Computed values

Q: What does PBEsol give for F diffusion along the Σ7 (321)[-111] symmetric tilt grain boundary in bcc Mo (remark: the same calculation in r2SCAN missed its lab check)?
A: The segregation energy from the energetically most favorable site in bulk molybdenum (negative if exothermic) is -2.57 eV.

Task: estimate the RPBE result for C diffusion along the coincidence interface of Mo(110) with Ti-terminated TiN(111) (matched at 14:13 surface cells, rotated by 0.8°, TiN strained by 0.2% and -2.7%) (remark: the same calculation in r2SCAN missed its lab check; an idealized interface).
Answer: segregation energy from the energetically most favorable site in bulk molybdenum (negative if exothermic) -2.06 eV